Q: What does HSE06 give for cubic Cr7Ge [Pm-3] ((001) plane strained biaxially by +1%)?
A: The mean atomic volume is 12 Å³ per atom.

Task: estimate the PET-OMAD-S (machine-learned potential) result for rhombohedral K2ZnGeCl6 [R3] ((10-10) plane strained biaxially by +3%).
Answer: lowest Γ-point phonon frequency excluding acoustic modes (imaginary reported as negative) 30.22 cm⁻¹